Computed values

NaRbTe in Pnma was studied in Pollmann-Büttner model on r2SCAN+rVV10, with the ions' screening, where its phonon-screened direct-exciton binding energy E$_{b}$ equals 0.0897 eV and its direct exciton radius including ionic screening equals 12.8 Å.

Within Pollmann-Büttner model on r2SCAN+rVV10, with the ions' screening, Hg$_{3}$Sb$_{2}$Se$_{6}$ in I$\bar{4}$3m is found to have a phonon-screened direct-exciton binding energy E$_{b}$ of 0.0463 eV and a direct exciton radius including ionic screening of 13.6 Å.